Task: estimate the PBEsol+D3(BJ) result for the (11-20) surface of InGaAlAs3 [P3m1] (10.3 Å film).
Answer: valence band maximum below the vacuum level 4.99 eV

Q: What does GGA-PBEsol give for neutral interstitial Ca in monoclinic Ca$_3$Au$_2$Ga$_7$ [C2/m] (36-atom cell)?
A: The electronic DOS in a window of about ±0.4 eV centered on the Fermi energy is 0.342 states/eV per atom.

Task: estimate the GGA-PBEsol result for tetragonal TaNb$_4$Ga$_3$(101) surface [I4/mcm] (6.8 Å film).
Answer: surface energy per unit area 2.38 J m-2

Q: What does LDA give for orthorhombic WAlO$_4$ [Pmmm]?
A: The electronic DOS in a window of about ±0.4 eV centered on the Fermi energy is 0.208 states/eV per atom.

Q: What does LDA give for a (001)-oriented film of scandium monogermanide (ScGe) (about 10 Å thick)?
A: The work function Φ is 3.15 eV.

Task: estimate the rMS-RPBEl result for a P atom occupying a B lattice site in hR24-tungsten triboride (1 in 24).
Answer: electronic DOS in a window of about ±0.4 eV centered on the Fermi energy 0.164 states/eV per atom

Q: What does r²SCAN give for the (100) surface of Ti8In [I4/mmm] (8.9 Å film)?
A: The theoretical bandgap energy is 0.00 eV.

Task: estimate the optB88-vdW result for a neutral missing Zr atom (next to 2 Ge and 2 P) in monoclinic Zr$_4$GeP$_2$ [P2$_1$/m] (28-atom cell).
Answer: electronic DOS in a window of about ±0.4 eV centered on the Fermi energy 0.567 states/eV per atom